Simulation summary

r2SCAN+rVV10 run on In4Se (No. 87) finished: ε_2 at 3 eV excluding the intraband (Drude) term = 14, ε_2 at 5 eV excluding the intraband (Drude) term = 3.4
r2SCAN+rVV10 shifted to the HSE06 gap run on Cs3Na2CeBr9 (P-3m1) finished: theoretical absorption threshold measured from the band-gap energy = 0.19 eV, direct absorption onset at α = 10 μm⁻¹ = 2.25 eV, direct absorption coefficient at 589 nm = 1.5 per μm, ideal PCE at 0.5 μm absorber thickness (direct transitions only) = 24.0 %
HSE run on RbBiBr4 (No. 15) finished: theoretical band-gap energy = 4.07 eV
r²SCAN run on VMoCo6 (No. 123) finished: absorption cross section per unit volume of a small sphere in water from 400 to 700 nm = 6.6 μm²/μm³, absorption cross section per unit volume of a small sphere in water from 700 to 1350 nm = 1.9 μm²/μm³
r2SCAN+rVV10 run on K3OCl (No. 62) finished: unsigned quadrupole coupling constant (QCC) of Cl = 0.652 MHz, highest ν_NQR(Cl) = 0.327 MHz
r2SCAN+rVV10 run on C3H4N3ORbS3 (P-1) finished: compression modulus = 19 GPa
r²SCAN run on HfTiMn (No. 38) finished: ρλ along the worst axis = 35.6 ×10⁻¹⁶ Ω m², current spin polarization = 9 %
r²SCAN run on HoMgSn (I4/mmm) finished: reflectance at a wavelength of 450 nm = 44 %, reflectance at a wavelength of 550 nm = 47 %, reflectance at a wavelength of 633 nm = 44 %, reflectance at a wavelength of 650 nm = 44 %
r²SCAN run on Pd3S (I-4) finished: ε_2 at 3 eV excluding the intraband (Drude) term = 13, ε_2 at 5 eV excluding the intraband (Drude) term = 5.6
HSE run on NaGaSeS (Cc) finished: theoretical band-gap energy = 3.28 eV
r²SCAN run on Nb3AlN (Cmcm) finished: free-carrier plasma energy without interband screening = 3.89 eV, lowest bare plasma energy over all polarisations = 3.16 eV, lowest bulk plasmon energy = 19.68 eV, opaque-surface solar absorptance α_sol = 42 %, T_vis of a 10 nm film = 18 %, energy width ΔE of the hyperbolic window = 0.00 eV
r2SCAN+rVV10 shifted to the HSE06 gap run on C5H7N2O3PZn (No. 14) finished: direct absorption onset at α = 1 μm⁻¹ = 4.06 eV, theoretical absorption threshold measured from the band-gap energy = 0.03 eV, direct absorption onset at α = 10 μm⁻¹ = 4.32 eV, direct absorption coefficient at 589 nm = 0.00 per μm, ideal PCE at 0.5 μm absorber thickness (direct transitions only) = 0.0 %